| compound | system | theory | remark | E_inc (negative = favorable) [eV] |
|---|---|---|---|---|
| clean strained-Si (001) surface (2×1, +3.0% in-plane strain) | reaction S (adatom) + Si (top layer) → S (top layer) + Si (adatom) (incorporation of an adatom), 2.51 nm² cell | HSE06-D3(BJ)//r²SCAN+rVV10 | not checked against measurements; a bare dimer is flat rather than buckled in some state; on this stretched face a flat dimer may be lower | 0.96 |
| clean GaSb(110) | reaction As (adatom) + Sb (top layer) → As (top layer) + Sb (adatom) (incorporation of an adatom), 1.58 nm² cell | RPBE//r²SCAN+rVV10 | not checked against measurements; includes a rearrangement of the surface | -0.28 |